First-principles data

Task: estimate the r2SCAN result for In₂Ga₂SSe₃ (P3m1) (+4.5% (0001) biaxial strain).
Answer: calculated minimum vertical band gap 0.149 eV

Q: What does EAM (force field) give for intermetallic TiWNi₃Al₃ (R3m)?
A: The volume per atom is 14.6 Å3/atom.

Q: What does PET-OMAD-S (machine-learned potential) give for Cd₃SSeTe (P3m1)?
A: The formation energy is -0.49 eV atom⁻¹.

Q: What does SevenNet-l3i5 (machine-learned potential) give for the sodium copper oxide NaCuO (I4/mmm) (biaxially strained by -4.5% in the (100) plane, cell otherwise fixed)?
A: The strain energy per atom is 20.99 meV/atom and the average of the two in-plane principal stresses (tension taken as positive) is -5.480 GPa.

Q: What does MS2 give for the copper cobalt nickel phosphide Cu₃CoNi₂P₃ (Amm2) (biaxially strained by -1.5% in the (010) plane, cell otherwise fixed)?
A: The DOS(EF) is 0.497 states/eV per atom.

Task: estimate the PBE result for BaSrNCl (R3m).
Answer: frequency of the lowest Γ-point optical mode (negative values denote imaginary frequencies) 78.31 cm-1

Task: estimate the r2SCAN result for MgZnSiGeO6 (R3) (-3% biaxial strain in the (0001) plane) (remark: doubtful).
Answer: hole effective mass (harmonic mean over directions) 1.851 m_0

Task: estimate the PBE result for the zirconium tungsten titanium silicide ZrW₂TiSi₄ (Pm) (-1.5% (001) biaxial strain).
Answer: volume per atom 15.0 Å3/atom